Computed values

formula & space group & system & functional & remark & result \\
\hline
monoclinic manganese metagermanate & - & Bi substitutional on Ge, substitution level 1/8 & r²SCAN & not the ground state & lattice constant a 10.14 Å; lattice constant b 9.228 Å; lattice constant c 5.336 Å; mean distance from the doped site to its 4 nearest neighbours 2.200 Å; change in volume per atom 2.503 % \\
SnCo$_3$Ge$_2$ & P6/mmm, #191 & - & r²SCAN & - & lattice constant a 5.121 Å; lattice constant c 3.778 Å; density 8.530 g/cm³; mean distance to the nearest neighbour 2.426 Å; mean distance from Sn to its 6 nearest neighbours 2.561 Å \\
CdHgTe2 & P3m1 & Sb substituting for Hg, 1 in 9 & r²SCAN & - & lattice constant a 4.662 Å; lattice constant c 7.658 Å; mean distance from the doped site to its 4 nearest neighbours 3.041 Å; change in volume per atom 1.802 % \\
Ba$_2$CaLaTe$_4$ & P2/m, #10 & - & r²SCAN & - & lattice constant a 8.200 Å; lattice constant b 4.728 Å; lattice constant c 8.324 Å; density 5.254 g/cm³; mean distance to the nearest neighbour 3.306 Å; β of the conventional cell 109.2 ° \\
Ga3TeSeS & - & substitutional aluminum impurity at the gallium site (Al_Ga) (next to 1 Ga and 3 Se) in a sheet, site fraction 1/18 & r²SCAN & - & lattice constant a 3.831 Å; lattice constant b 19.79 Å; height between the outermost atoms 4.946 Å; mean distance from the doped site to its 4 nearest neighbours 2.464 Å; change in area per atom -0.016 % \\
perovskite barium stannate & - & Gd substitutional on Ba, 25% Gd-doped & PBEsol & - & lattice constant a 4.138 Å; change in volume per atom 1.204 % \\
YPt$_2$Al & R$\bar{3}$m, #166 & - & r²SCAN & - & lattice constant a 4.328 Å; lattice constant c 14.10 Å; density 11.02 g/cm³; mean distance to the nearest neighbour 2.686 Å; shortest distance between two atoms 2.582 Å \\
FeSi-type RuSi & P213 & Sc substituting for Ru, 1 in 16 & r²SCAN & - & lattice constant a 4.727 Å; mean distance from the doped site to its 13 nearest neighbours 2.747 Å; change in volume per atom 1.385 % \\